Calculated properties

With DFT (PBEsol), we obtain for SrInGaO4 (Imma) an electron band mass of 0.28 m_0.
Calculations on Sr2BiSbV2O10 (P1) with DFT (PBEsol) yield an electron band mass of 2.29 m_0.
Calculations on Sn3GeRuP4 (P1) with MS-PBEl (remark: doubtful) yield an electron band mass of 0.24 m_0.
Calculations on Sn4GeS4Se6 (Cm) with HSE06+D3(BJ) yield an electron band mass of 0.40 m_0.
With r2SCAN+D3(BJ), we obtain for In2TeS4 (C2/m) an electron band mass of 0.34 m_0.
With vdW-DF2, we obtain for CaMg3B16 (Pm) an electron band mass of 0.63 m_0.
Calculations on Te2AsPS (C2/m) with r2SCAN+D3(BJ) yield an electron band mass of 0.13 m_0.
With rVV10, we obtain for U2S3OCl4 (R3m) an electron band mass of 5.35 m_0.
With DFT (PBEsol), we obtain for GaSi2GeC3N (Pm) an electron band mass of 0.45 m_0.
With revTPSS, we obtain for RaCaScSbO6 (F-43m) an electron band mass of 0.37 m_0.
Calculations on IrGeSe (P21) with hybrid DFT (HSE06) yield an electron band mass of 0.97 m_0.
With DFT (PBEsol), we obtain for SrCaCdP2 (Cmc21) an electron band mass of 0.36 m_0.
Calculations on KCl2F (P4/mmm) with hybrid DFT (HSE06) yield an electron band mass of 0.63 m_0.
Calculations on LiCuIn4P2S4 (Pmn21) with DFT (r2SCAN) yield an electron band mass of 0.12 m_0.
Calculations on CdGa2GeO6 (C2/c) with vdW-DF2 yield an electron band mass of 0.27 m_0.
Calculations on Ca3CdZn2N2As2 (Pm) with DFT (r2SCAN) yield an electron band mass of 0.12 m_0.
Calculations on Pb3ZnSTe3 (Amm2) with DFT (PBEsol) yield an electron band mass of 0.18 m_0.
With DFT (PBEsol), we obtain for Ba4In3GaBi4 (P3m1) an electron band mass of 0.83 m_0.
Calculations on Rb2KTcO4 (I-4) with DFT (r2SCAN) yield an electron band mass of 1.74 m_0.
Calculations on Li4CaSb2 (R-3m) with r2SCAN+rVV10 yield an electron band mass of 0.37 m_0.
Calculations on a sheet of γ-InSe (R3m) (2 layers) with rVV10 yield an electron band mass of 0.14 m_0.
Calculations on W4MoS6Te4 (Cm) with DFT (LDA) yield an electron band mass of 0.80 m_0.
With r2SCAN+SOC, we obtain for Cs4RbCuSb2 (R-3m) an electron band mass of 0.23 m_0.
Calculations on BiSbSTe2 (Cm) with rev-vdW-DF2 yield an electron band mass of 0.18 m_0.